DFT results

Within DFT-PBE, a (110)-oriented InScN₂ surface (space group P4/mmm) (9.2 Å thick) is found to have an E_vac − E_VBM of 3.88 eV.

ZnNiTa₆ (space group Pm-3) was studied in DFT-PBEsol, where its a-axis length equals 5.077 Å.

Within DFT-PBEsol, a neutral rubidium vacancy defect (Vac_Rb) (3-fold site) in anticotunnite rubidium sulphide (24-atom simulation cell) is found to have a net magnetic moment of the simulation cell (spin only) of 0.931 μ_B and a maximum local spin moment of 0.077 μ_B.

Within DFT-PBEsol, a (110)-oriented NbTaC₂ surface (space group P4/mmm) (4.4 Å thick) is found to have a γ_surf of 1.95 J/m².

Within DFT-PBEsol, tin-site indium (In_Sn) (next to 3 Si and 1 Sn) in Sn₂Si₃ (space group C2/m) (x_In = 25%) is found to have a calculated HOMO-LUMO gap of 0.000 eV.

Within PBE+D3(BJ), a (11-20)-oriented InAlO₃ surface (space group R3c) (10.4 Å thick) is found to have an E_vac − E_VBM of 6.73 eV.

Ga₂AlAs₃ (space group Cm) was studied in SevenNet-0+D3(BJ) (machine-learned potential), where its bulk modulus K equals 67 GPa.

a (11-20)-oriented AlInAsSb surface (space group R3m) (7.8 Å thick) was studied in DFT-PBEsol, where its average nearest-neighbor distance equals 2.644 Å, its distance between the top and bottom atomic planes of the slab equals 6.152 Å and its minimum distance between any two atoms equals 2.457 Å.